| Formula | Space group | System | Theory | Magnetic moment of Si [μB] |
|---|---|---|---|---|
| cubic Co | Fm$\bar{3}$m, #225 | Si impurity on the (111) surface, surface: vicinal (332) (unreconstructed), step: B (close-packed, triangular microfacet), terrace width: 11.3 Å, line density: 1 Si/7.3 Å of step, site: substitutional Si_Co in the step edge | GGA-PBEsol | 0.1 |